Computed values

[r²SCAN+rVV10] NbOCl3 (P-421m): square root of the c-axis mean-square displacement (MSD) of Nb at 298 K = 0.074 Å, u_rms of Nb perpendicular to c at 298 K = 0.129 Å, square root of the c-axis mean-square displacement (MSD) of O at 298 K = 0.078 Å, u_rms of O perpendicular to c at 298 K = 0.156 Å, square root of the c-axis mean-square displacement (MSD) of Cl at 298 K = 0.156 Å, u_rms of Cl perpendicular to c at 298 K = 0.145 Å
[r²SCAN+rVV10] ordered CdSe0.25S0.75 (Pmn21): rms displacement u_rms of S along [100] at T = 298 K = 0.122 Å, rms displacement of S along the b axis at 298 K = 0.123 Å, square root of the c-axis mean-square displacement (MSD) of S at 298 K = 0.127 Å
[DFT (r2SCAN)] Ag2MgSiS4 (I-4): square root of the c-axis mean-square displacement (MSD) of Ag at 298 K = 0.180 Å, u_rms of Ag perpendicular to c at 298 K = 0.174 Å, square root of the c-axis mean-square displacement (MSD) of Mg at 298 K = 0.123 Å, u_rms of Mg perpendicular to c at 298 K = 0.125 Å, square root of the c-axis mean-square displacement (MSD) of Si at 298 K = 0.101 Å, u_rms of Si perpendicular to c at 298 K = 0.099 Å
[r²SCAN+rVV10] alpha-Cs3Sb2Cl9 (P-3m1): square root of the c-axis mean-square displacement (MSD) of Cs at 298 K = 0.195 Å, u_rms of Cs perpendicular to c at 298 K = 0.190 Å, square root of the c-axis mean-square displacement (MSD) of Sb at 298 K = 0.127 Å, u_rms of Sb perpendicular to c at 298 K = 0.140 Å, square root of the c-axis mean-square displacement (MSD) of Cl at 298 K = 0.198 Å, u_rms of Cl perpendicular to c at 298 K = 0.197 Å
[DFT (r2SCAN)] LaMg2TaN4 (Pmn21): rms displacement u_rms of Ta along [100] at T = 298 K = 0.059 Å, rms displacement of Ta along the b axis at 298 K = 0.066 Å, square root of the c-axis mean-square displacement (MSD) of Ta at 298 K = 0.069 Å, rms displacement u_rms of N along [100] at T = 298 K = 0.081 Å, rms displacement of N along the b axis at 298 K = 0.086 Å, square root of the c-axis mean-square displacement (MSD) of N at 298 K = 0.089 Å
[DFT (r2SCAN)] δ-Ni2Al3: square root of the c-axis mean-square displacement (MSD) of Ni at 298 K = 0.061 Å, u_rms of Ni perpendicular to c at 298 K = 0.065 Å, square root of the c-axis mean-square displacement (MSD) of Al at 298 K = 0.074 Å, u_rms of Al perpendicular to c at 298 K = 0.073 Å
[DFT (r2SCAN)] Eu5Ru2O12 (C2/m): rms displacement u_rms of O along [100] at T = 298 K = 0.080 Å, rms displacement of O along the b axis at 298 K = 0.079 Å, square root of the c-axis mean-square displacement (MSD) of O at 298 K = 0.082 Å
[r²SCAN+rVV10] LiBa2GaS4 (P21/m): rms displacement u_rms of Ga along [100] at T = 298 K = 0.092 Å, rms displacement of Ga along the b axis at 298 K = 0.099 Å, square root of the c-axis mean-square displacement (MSD) of Ga at 298 K = 0.093 Å, rms displacement u_rms of S along [100] at T = 298 K = 0.108 Å, rms displacement of S along the b axis at 298 K = 0.141 Å, square root of the c-axis mean-square displacement (MSD) of S at 298 K = 0.104 Å
[r²SCAN+rVV10] SrCaZnAs2 (Cmc21): rms displacement u_rms of Sr along [100] at T = 298 K = 0.095 Å, rms displacement of Sr along the b axis at 298 K = 0.095 Å, square root of the c-axis mean-square displacement (MSD) of Sr at 298 K = 0.136 Å, rms displacement u_rms of Ca along [100] at T = 298 K = 0.091 Å, rms displacement of Ca along the b axis at 298 K = 0.108 Å, square root of the c-axis mean-square displacement (MSD) of Ca at 298 K = 0.087 Å
[DFT (r2SCAN)] La2MgRuO6 (R-3): square root of the c-axis mean-square displacement (MSD) of O at 298 K = 0.103 Å, u_rms of O perpendicular to c at 298 K = 0.088 Å
[DFT (r2SCAN)] LiGeTaO5 (P21/c): rms displacement u_rms of Ta along [100] at T = 298 K = 0.061 Å, rms displacement of Ta along the b axis at 298 K = 0.066 Å, square root of the c-axis mean-square displacement (MSD) of Ta at 298 K = 0.061 Å, rms displacement u_rms of O along [100] at T = 298 K = 0.096 Å, rms displacement of O along the b axis at 298 K = 0.083 Å, square root of the c-axis mean-square displacement (MSD) of O at 298 K = 0.095 Å
[DFT (r2SCAN)] Na3FeS3 (P21/c): rms displacement u_rms of Na along [100] at T = 298 K = 0.166 Å, rms displacement of Na along the b axis at 298 K = 0.148 Å, square root of the c-axis mean-square displacement (MSD) of Na at 298 K = 0.165 Å, rms displacement u_rms of Fe along [100] at T = 298 K = 0.116 Å, rms displacement of Fe along the b axis at 298 K = 0.116 Å, square root of the c-axis mean-square displacement (MSD) of Fe at 298 K = 0.112 Å